DFT results

Calculations on SrLaRh5As2 (space group P4/mmm) with DFT (r2SCAN) yield a calculated band gap E_g of 0.00 eV.